Calculated properties

1. KIrS2 (space group R-3m), (11-20) surface, 9.3 Å film: DFT (r2SCAN) average nearest-neighbor distance 2.518 Å, geometric slab thickness excluding atomic radii 8.551 Å, shortest nearest-neighbor distance 2.252 Å
2. ReSeTe (space group P-1, no. 2), isolated sheet, 1L: HSE06+D3 average nearest-neighbor distance 2.515 Å, geometric thickness (center to center of the outermost atoms) 3.743 Å, unit-cell edge length a 6.762 Å, b-axis length 6.954 Å
3. Fe3CoNi(11-20) slab (space group R3m, no. 160), slab thickness = 7.4 Å: DFT-PBEsol (remark: not the ground state) average nearest-neighbor distance 2.378 Å, geometric slab thickness excluding atomic radii 6.373 Å, shortest nearest-neighbor distance 2.321 Å
4. YRh2Sn(100) slab (space group I4/mmm, no. 139), slab thickness = 11.1 Å: DFT (r2SCAN) average nearest-neighbor distance 2.771 Å, geometric slab thickness excluding atomic radii 9.379 Å, shortest nearest-neighbor distance 2.657 Å
5. ordered Hf0.5Ti1.5Ga(110) slab (space group Pmc21, no. 26), slab thickness = 9.5 Å: DFT (r2SCAN) average nearest-neighbor distance 2.621 Å, geometric slab thickness excluding atomic radii 8.325 Å, shortest nearest-neighbor distance 2.514 Å
6. MnNi2Zn(100) slab (space group I4/mmm, no. 139), slab thickness = 7.5 Å: DFT-PBEsol average nearest-neighbor distance 2.433 Å, geometric slab thickness excluding atomic radii 5.805 Å, shortest nearest-neighbor distance 2.368 Å
7. PbSnSe2(001) slab (space group P4/nmm, no. 129), slab thickness = 12.1 Å: DFT-PBEsol average nearest-neighbor distance 2.815 Å, geometric slab thickness excluding atomic radii 8.844 Å, shortest nearest-neighbor distance 2.790 Å
8. CaIrO4(010) slab (space group P21/c, no. 14), slab thickness = 7.7 Å: DFT (r2SCAN) average nearest-neighbor distance 1.948 Å, geometric slab thickness excluding atomic radii 7.313 Å, shortest nearest-neighbor distance 1.787 Å
9. BeP2 (space group P21/c), (100) surface, 7.9 Å film: hybrid DFT (HSE06) average nearest-neighbor distance 2.128 Å, geometric slab thickness excluding atomic radii 6.465 Å, shortest nearest-neighbor distance 2.125 Å
10. SrBiF5(010) slab (space group C2/c, no. 15), slab thickness = 8.0 Å: hybrid DFT (HSE06) average nearest-neighbor distance 2.348 Å, geometric slab thickness excluding atomic radii 5.983 Å, shortest nearest-neighbor distance 2.297 Å
11. PtAu5Cu6 (space group Immm), (001) surface, 11.8 Å film: DFT (r2SCAN) average nearest-neighbor distance 2.644 Å, geometric slab thickness excluding atomic radii 9.994 Å, shortest nearest-neighbor distance 2.594 Å
12. MoCo3(100) slab (space group Pmmn, no. 59), slab thickness = 4.0 Å: DFT (r2SCAN) (remark: doubtful) average nearest-neighbor distance 2.420 Å, geometric slab thickness excluding atomic radii 1.996 Å, shortest nearest-neighbor distance 2.414 Å
13. SrVCoP2 (space group I-4m2), (100) surface, 7.6 Å film: DFT-PBEsol average nearest-neighbor distance 2.406 Å, geometric slab thickness excluding atomic radii 5.868 Å, shortest nearest-neighbor distance 2.139 Å
14. Y3RuGa3Ge2(10-10) slab (space group P-62m, no. 189), slab thickness = 6.0 Å: DFT (r2SCAN) average nearest-neighbor distance 2.695 Å, geometric slab thickness excluding atomic radii 4.779 Å, shortest nearest-neighbor distance 2.638 Å
15. ordered Ga0.8Al0.2Sb(100) slab (space group I-4m2, no. 119), slab thickness = 8.7 Å: hybrid DFT (HSE06) average nearest-neighbor distance 2.647 Å, geometric slab thickness excluding atomic radii 7.133 Å, shortest nearest-neighbor distance 2.631 Å
16. Ba4PtAg2 (space group C2/m), (110) surface, 13.5 Å film: DFT (r2SCAN) average nearest-neighbor distance 3.012 Å, geometric slab thickness excluding atomic radii 12.55 Å, shortest nearest-neighbor distance 2.814 Å
17. Ca3IrSn3 (space group C2/m), (001) surface, 14.3 Å film: DFT (r2SCAN) average nearest-neighbor distance 2.936 Å, geometric slab thickness excluding atomic radii 12.38 Å, shortest nearest-neighbor distance 2.637 Å
18. BaNiGe(101) slab (space group P4/nmm, no. 129), slab thickness = 11.3 Å: DFT (r2SCAN) average nearest-neighbor distance 2.605 Å, geometric slab thickness excluding atomic radii 10.05 Å, shortest nearest-neighbor distance 2.280 Å
19. CaZnAl(100) slab (space group Imm2, no. 44), slab thickness = 4.5 Å: DFT (r2SCAN) average nearest-neighbor distance 2.735 Å, geometric slab thickness excluding atomic radii 2.549 Å, shortest nearest-neighbor distance 2.540 Å
20. La3Y2Au3, thin film exposing the (001) face, around 11 Å in thickness, indices relative to the ordered structure's axes, outermost Y exchanged for Gd: DFT-PBEsol average nearest-neighbor distance 3.006 Å, geometric thickness (center to center of the outermost atoms) 9.887 Å, first-neighbor distance from a substitutional site to the film's host atoms 2.864 Å
21. ordered In0.2Ga0.2Al0.6P(11-20) slab (space group R3m, no. 160), slab thickness = 3.9 Å: DFT (r2SCAN) average nearest-neighbor distance 2.305 Å, geometric slab thickness excluding atomic radii 2.715 Å, shortest nearest-neighbor distance 2.278 Å
22. WTaAs3(100) slab (space group C2/m, no. 12), slab thickness = 11.0 Å: DFT (r2SCAN) average nearest-neighbor distance 2.533 Å, geometric slab thickness excluding atomic radii 9.147 Å, shortest nearest-neighbor distance 2.476 Å
23. CaSn2(11-20) slab (space group R-3m, no. 166), slab thickness = 11.1 Å: DFT (r2SCAN) average nearest-neighbor distance 2.996 Å, geometric slab thickness excluding atomic radii 8.877 Å, shortest nearest-neighbor distance 2.836 Å
24. Ce2Pd2Cd(100) slab (space group P4/mbm, no. 127), slab thickness = 3.8 Å: DFT-PBEsol average nearest-neighbor distance 2.713 Å, geometric slab thickness excluding atomic radii 2.693 Å, shortest nearest-neighbor distance 2.684 Å